Computed values

When a V_O–H pair near the monoclinic HfO2(001)/amorphous SiO2 heterointerface (0.7 Å inside the m-HfO2 layer, measured from interface 1) is calculated with HSE06 (remark: one site in one model; the defect moves or rebonds away from this site; its rebonding leaves an atom further out short of a bond; includes a wider rearrangement of the stack; not checked against measurements), the binding energy (positive if bound) relative to interstitial H 4.7 Å into the monoclinic HfO2 (Fermi level at the CBM of monoclinic HfO2) is 0.56 eV.